## orthorhombic Ge<sub>2</sub>Si [Pmn2<sub>1</sub>]
DFT (LDA) results
longest center-to-vertex distance in the Ge coordination polyhedron: 2.435 Å

## orthorhombic ordered Hf<sub>0.5</sub>Ti<sub>0.5</sub>Ge [Pmma]
DFT-PBEsol results
longest center-to-vertex distance in the Ge coordination polyhedron: 3.093 Å

## rhombohedral germanium monosulfide [R3m], -2% uniaxial strain along [0001]
DFT-PBEsol results
remark: doubtful
longest center-to-vertex distance in the Ge coordination polyhedron: 2.783 Å

## orthorhombic ordered Si<sub>0.5</sub>Ge<sub>0.5</sub> [Pmm2], +2.4% biaxial strain in the (001) plane
DFT-PBE results
longest center-to-vertex distance in the Ge coordination polyhedron: 2.505 Å
ε<sub>zz</sub> (z normal to the (001) plane): -1.724 %

## orthorhombic SnSi<sub>3</sub>CGe<sub>3</sub> [Amm2]
DFT-PBEsol results
longest center-to-vertex distance in the Ge coordination polyhedron: 2.655 Å

## Sn2SiGeO8 [Immm], +2% biaxial strain in the (001) plane
DFT-PBE results
longest center-to-vertex distance in the Ge coordination polyhedron: 2.016 Å
ε<sub>zz</sub> (z normal to the (001) plane): -0.443 %

## Ca2Mg2HfScGe4 [Amm2], +1.6% biaxial strain in the (001) plane
DFT-PBEsol results
longest center-to-vertex distance in the Ge coordination polyhedron: 3.066 Å
ε<sub>zz</sub> (z normal to the (001) plane): -0.695 %

## orthorhombic Ge<sub>2</sub>N<sub>2</sub>O [Cmc2<sub>1</sub>]
DFT-PBE results
longest center-to-vertex distance in the Ge coordination polyhedron: 1.851 Å

## orthorhombic ordered Sn<sub>0.25</sub>Ge<sub>0.75</sub>O<sub>2</sub> [Pmmm], +3% biaxial strain in the (001) plane
DFT-PBE results
longest center-to-vertex distance in the Ge coordination polyhedron: 2.061 Å
ε<sub>zz</sub> (z normal to the (001) plane): -0.716 %

## monoclinic Ge<sub>2</sub>InSbTe<sub>5</sub> [Cm], +3% biaxial strain in the (100) plane
DFT-PBE results
longest center-to-vertex distance in the Ge coordination polyhedron: 3.499 Å
ε<sub>zz</sub> (z normal to the (100) plane): -0.528 %

## orthorhombic ordered Si<sub>1.5</sub>Ge<sub>0.5</sub>C [Pmm2], +0.8% biaxial strain in the (010) plane
DFT-PBEsol results
remark: doubtful: the k-mesh, or the interpolation on it, may be too coarse
longest center-to-vertex distance in the Ge coordination polyhedron: 2.401 Å
ε<sub>zz</sub> (z normal to the (010) plane): -0.511 %

## SnGeSc4Te8 [C222]
DFT-PBE results
longest center-to-vertex distance in the Ge coordination polyhedron: 3.027 Å

## monoclinic Ge<sub>4</sub>SSe<sub>2</sub>Te [Pm], +3% uniaxial strain along [010]
rev-vdW-DF2 results
longest center-to-vertex distance in the Ge coordination polyhedron: 2.790 Å
average lateral strain: -1.178 %

## orthorhombic HfCo<sub>5</sub>NiGe<sub>6</sub> [Cmm2]
DFT-PBEsol results
longest center-to-vertex distance in the Ge coordination polyhedron: 2.623 Å

## monoclinic ordered Si<sub>2.5</sub>Ge<sub>0.5</sub>P<sub>4</sub> [Pm], -3% biaxial strain in the (010) plane
DFT-PBE results
longest center-to-vertex distance in the Ge coordination polyhedron: 2.422 Å
ε<sub>zz</sub> (z normal to the (010) plane): 1.157 %

## monoclinic Ge<sub>2</sub>BiSbS<sub>5</sub> [Cm], -1% uniaxial strain along [001]
DFT-r2SCAN results
longest center-to-vertex distance in the Ge coordination polyhedron: 3.453 Å
average lateral strain: 0.243 %

## orthorhombic RuGe<sub>2</sub> [Cmce]
DFT-r2SCAN results
longest center-to-vertex distance in the Ge coordination polyhedron: 3.064 Å

## thortveitite-type indium germanate, +2.4% biaxial strain in the (010) plane
DFT-PBE results
longest center-to-vertex distance in the Ge coordination polyhedron: 1.788 Å
ε<sub>zz</sub> (z normal to the (010) plane): -2.829 %

## wurtzite-derived magnesium germanium nitride, +0.75% uniaxial strain along [001]
DFT-PBEsol results
longest center-to-vertex distance in the Ge coordination polyhedron: 1.876 Å
average lateral strain: -0.167 %

## GeSiO4 [C2], +1.5% biaxial strain in the (001) plane
DFT-PBE results
longest center-to-vertex distance in the Ge coordination polyhedron: 1.759 Å
ε<sub>zz</sub> (z normal to the (001) plane): -0.333 %

## orthorhombic ZrVSiGe [Pmm2]
DFT-PBEsol results
longest center-to-vertex distance in the Ge coordination polyhedron: 3.093 Å

## Pd2GeBi [Cm], -0.5% uniaxial strain along [100]
DFT-PBE results
longest center-to-vertex distance in the Ge coordination polyhedron: 2.939 Å
average lateral strain: 0.205 %

## orthorhombic TiCr<sub>2</sub>Ge<sub>6</sub> [C222]
DFT-PBE results
longest center-to-vertex distance in the Ge coordination polyhedron: 2.796 Å

## monoclinic Y<sub>2</sub>HfGeO<sub>7</sub> [Cm], at 2.5 GPa
DFT-r2SCAN results
longest center-to-vertex distance in the Ge coordination polyhedron: 1.929 Å
ΔV/V: -1.905 %